Simulation summary

Crystal, Space group, Case, Method, Threshold energy for strong absorption (10 per micrometer) [eV], Optical reflectivity at a wavelength of 589 nm [%], n at 589 nm, 589 nm extinction coefficient, n at 193 nm, 193 nm extinction coefficient, expt.
ScBiO4, Cmmm, under biaxial strain of +0.5% in the (010) plane, r2SCAN meta-GGA, 2.498, 19.04, 2.499, 0.320, 2.465, 1.503, -
orthorhombic Sb2Se3, Pnma, -, HSE06 hybrid DFT, 1.752, 46.77, 5.026, 1.206, 1.066, 1.907, "refractive index = 4.939 (at 800 nm, crystalline state, ellipsometry)"
Sr2TeSe2, I4/mmm, -, r2SCAN meta-GGA, 2.192, 29.56, 3.338, 0.368, 1.728, 1.687, -
MgLiCuSnSTe3, P1, -, r2SCANh, 2.020, 29.93, 3.281, 0.634, 2.329, 2.031, -
Sr3Pb5O8, I4mm, on the lattice of Ba3Pb5O8, r2SCAN meta-GGA, 2.866, 20.39, 2.647, 0.000, 1.589, 1.454, -
CaBi2TiO6, R3, at a pressure of 8 GPa, r2SCAN meta-GGA, 3.294, 20.44, 2.651, 0.000, 2.424, 1.591, -
MgAl2SiO6, P-3m1, -, rev-vdW-DF2, 5.676, 8.457, 1.820, 0.005, 2.046, 0.277, -
LuPO4, I41/amd, lattice fixed to that of LuSbO4, DD-PBE0, 8.086, 6.477, 1.683, 0.000, 1.887, 0.000, -